Calculations on Nb4CuGe3 (space group I4/mcm) with r²SCAN yield an energy of formation of -0.43 eV per atom.
With r2SCAN+rVV10, we obtain for CuBO2 (space group R-3m) an energy of formation of -1.18 eV per atom.
With r²SCAN, we obtain for PbZnF6 (space group R-3) a density of 5.81 g/cm³, an energy above competing phases of -32 meV/atom and a cohesive energy of 3.49 eV/atom.
With r2SCAN+U, we obtain for Na2MgNi3O8 (space group C2/m) a volume of 10.9 Å³ per atom.
With r2SCAN+U, we obtain for CsLiMoO4 (space group R3) an energy of formation of -2.20 eV per atom.
With HSE, we obtain for Rb2TlAgF6 (space group Fm-3m) a net moment of 0.00 μB per atom.
With r²SCAN, we obtain for BaBC3N3(CN) (space group C2/m) (remark: without LO-TO splitting) a top optical phonon of 2272 cm⁻¹.
With r²SCAN, we obtain for Ba3AsN (space group Pnma) a computed band gap of 0.59 eV.
With r²SCAN, we obtain for Ag3YCl6 (space group R-3) a static permittivity of 9.1.
Calculations on CuBe2BS4 (space group Pc) with HSE yield a volume of 14.3 Å³ per atom.
With r2SCAN, for the best-conducting or the mean polarisation, we obtain for Na2Pt2B (space group P4/mbm) an energy of the lowest plasmon for the best-conducting or the mean polarisation of 1.06 eV.
Calculations on YMgSnH (space group P-6m2) with r2SCAN, averaged at 300 K yield a mean hole mass of 1.02 mₑ.
Calculations on RbK2Hg3 (space group Cmcm) with r2SCAN+rVV10 yield a density of 5.47 g/cm³, an energy above competing phases of 15 meV/atom, a cohesive energy of 1.04 eV/atom and a states at Fermi level of 0.60 per eV per atom.
Calculations on CuRhTe2 (space group P-3m1) with r2SCAN+rVV10 yield an energy of formation of -0.25 eV per atom.
Calculations on Na2SiO3 (space group Cmc21) with r²SCAN yield a net moment of 0.00 μB per atom.
Experimentally, LaF3 (P-3c1) has a band gap of 9.7 eV. Calculations on LaF3 (space group P63cm) with HSE yield a computed least direct gap of 9.78 eV.
Calculations on RhTeCl (space group Pmmn) with r2SCAN with spin-orbit coupling yield an inversion energy by r2SCAN (negative if inverted) of 0.24 eV.
Calculations on Bi2InPSe3 (space group P3m1) with rev-vdW-DF2 yield an energy above competing phases of 72 meV/atom.
Calculations on CaRhGeH (space group P4/nmm) with phonons alone in PBEsol, at 300 K yield a mean free path of electrons at 300 K of 13.3 nm.
With DD-RSH-CAM with spin-orbit coupling, we obtain for InSbS2 (space group Pc) a computed band gap of 0.81 eV.
With r²SCAN, we obtain for AgBiTe2 (space group R-3m) a density-of-states mass of the electrons of 0.777 mₑ, an electron mass in the lightest direction of 0.15 mₑ, an electron mass in the heaviest direction of 0.18 mₑ, an electrons' distance to the next band at their edge of 3.10 eV, a density-of-states mass of the holes of 1.472 mₑ and a hole mass in the lightest direction of 0.216 mₑ.
With r²SCAN, we obtain for NaZnP (space group P63/mmc) a net moment of 0.00 μB per atom.
With r²SCAN, we obtain for HgAs2O6 (space group P63/mcm) a density of 7.15 g/cm³, an energy above competing phases of -53 meV/atom and a cohesive energy of 3.72 eV/atom.
Calculations on Tc5SiB2 (space group I4/mcm) with GGA-PBEsol yield an energy of formation of -0.36 eV per atom.